Computed values

When interstitial H in amorphous Sn-Zn oxide (Sn:Zn = 1:2) (154-atom sample no. 4) is calculated with HSE06 + transition-state theory with r2SCAN prefactors (remark: a learned potential made the glass; the activation energy is too high, to judge by measurements on In-Ga-Zn oxides), the E_a from an Arrhenius fit of the defect diffusivity over 100–400 °C, charge state +1 is 1.01 eV and the log10 of the diffusion pre-exponential factor D_0 in cm²/s, charge state +1, 100 to 400 °C is -2.2.

When H_i in a-In-Mg-O (In:Mg = 5:1) (structure 3, 145 atoms per cell) is calculated with r2SCAN + transition-state theory (remark: a learned potential made the glass; the activation energy is too high, to judge by measurements on In-Ga-Zn oxides), the E_a from an Arrhenius fit of the defect diffusivity over 100–400 °C, charge state +1 is 1.22 eV and the log10 of the diffusion pre-exponential factor D_0 in cm²/s, charge state +1, 100 to 400 °C is -1.1.

We ran DD-PBE0 + transition-state theory with r2SCAN prefactors on oxygen vacancy in amorphous In–Ga–Zn–O (In:Ga:Zn = 5:1:3) (structure 2, 168 atoms per cell) (remark: a learned potential made the glass; not checked against measurements; corrected for the glass's own relaxation) and found that its E_a from an Arrhenius fit of the defect diffusivity over 100–400 °C, charge state +2 is 1.34 eV and its log10 of the diffusion pre-exponential factor D_0 in cm²/s, charge state +2, 100 to 400 °C is -1.0.

When H_i in a-Ga-Zn-O (Ga:Zn = 1:1) (structure 7, 162 atoms per cell) is calculated with HISS + transition-state theory with r2SCAN prefactors (remark: a learned potential made the glass; the activation energy is too high, to judge by measurements), the E_a from an Arrhenius fit of the defect diffusivity over 100–400 °C, charge state +1 is 1.19 eV and the log10 of the diffusion pre-exponential factor D_0 in cm²/s, charge state +1, 100 to 400 °C is -1.9.

When an extra H atom placed interstitially in amorphous In-Ga-Sn-Zn oxide with In:Ga:Sn:Zn = 2:1:1:2 (structure 3, 145 atoms per cell) is calculated with DD-PBE0 + transition-state theory with r2SCAN prefactors (remark: a learned potential made the glass; the activation energy is too high, to judge by measurements on In-Ga-Zn oxides), the E_a from an Arrhenius fit of the defect diffusivity over 100–400 °C, charge state +1 is 0.98 eV and the log10 of the diffusion pre-exponential factor D_0 in cm²/s, charge state +1, 100 to 400 °C is -1.6.